thermal ALD of NiSi on Ni/Si-terminated NiSi(111) from Ni(iPr-amd)2, then SiHCl3, then H2, doses: 10 Pa for 2 s then 100 Pa for 10 s then 100 Pa for 10 s, with 5 s purges, iPr-amd: N,N'-diisopropylacetamidinate
functional: a mean-field microkinetic model on optB88-vdW//rev-vdW-DF2 (worse than guessing on published processes)
remark: this model missed its lab check; growth from the precursor alone may be false; the precursor already loosens a ligand as it lands; the model has no sink for the precursor's carbon, so any that stays limits growth; self-limited growth, off the film's composition, with solid C favoured
net Ni growth per cycle (400 °C): 1.5 atoms/nm²
net Si growth per cycle (400 °C): 0.00 atoms/nm²

thermal ALD of NiSi2 on Si-terminated NiSi2(111) from Ni(acac)2, then SiH2I2, doses: 10 Pa for 2 s then 100 Pa for 10 s, with 5 s purges, acac: acetylacetonate
functional: a mean-field microkinetic model on optB88-vdW//rev-vdW-DF2 (worse than guessing on published processes)
remark: this model missed its lab check; the model has no sink for the precursor's carbon, so any that stays limits growth; saturation is unsure, as dense layers rebuild the surface; no growth of NiSi2, with solid SiO2 favoured; that may be false, as this functional puts deposition too far uphill
net Ni growth per cycle (200 °C): 0.00 atoms/nm²
net Si growth per cycle (200 °C): 0.00 atoms/nm²
net Ni growth per cycle (300 °C): 0.00 atoms/nm²
net Si growth per cycle (300 °C): 0.00 atoms/nm²
net Ni growth per cycle (400 °C): 0.00 atoms/nm²
net Si growth per cycle (400 °C): 0.00 atoms/nm²

thermal ALD of Ni2Si on Ni-terminated δ-Ni2Si(100) (axes b < a < c) from NiCp(NO), then Si2H6, doses: 10 Pa for 2 s then 100 Pa for 10 s, with 5 s purges
functional: a mean-field microkinetic model on RPBE//rev-vdW-DF2 (worse than guessing on published processes)
remark: this model missed its lab check; the precursor already loosens a ligand as it lands; the model has no sink for the precursor's carbon, so any that stays limits growth; saturation is unsure, as dense layers rebuild the surface; no growth of Ni2Si, with solid SiC favoured; that may be false, as this functional puts deposition too far uphill
net Ni growth per cycle (100 °C): 0.00 atoms/nm²
net Si growth per cycle (100 °C): 0.00 atoms/nm²
net Ni growth per cycle (200 °C): 0.00 atoms/nm²
net Si growth per cycle (200 °C): 0.00 atoms/nm²